Calculated properties

Q: What does LDA give for tetragonal CsInSe (P4/nmm, #129) (remark: doubtful)?
A: The hole mass (harmonic mean over directions) is 0.872 m_e.

Task: estimate the WC result for cubic perovskite KNbO₃ (at 8 GPa) (remark: doubtful).
Answer: hole mass (harmonic mean over directions) 1.415 m_e

Task: estimate the r2SCAN result for orthorhombic Ta₂MoO₈ (Cmm2, #35).
Answer: hole mass (harmonic mean over directions) 2.374 m_e

Q: What does LAK give for monoclinic AgAuPbO₂ (C2/c, #15)?
A: The hole mass (harmonic mean over directions) is 0.610 m_e.